Crystal & Symmetry & Case & Theory & Result \\
\hline
GeS$_7$SbY$_3$ & P3m1, trigonal & - & vdW-DF-cx & hole effective mass (harmonic mean over directions) 1.175 mₑ \\
Hf2SnS3Se3 & - & sheet, -3% biaxial strain in its plane & DFT (PBE) & hole effective mass (harmonic mean over directions) 0.214 mₑ; strain energy E$_s$ 20.04 meV atom⁻¹; average in-plane stress σ$_{2D}$ (+ tensile, − compressive) -2.797 N/m \\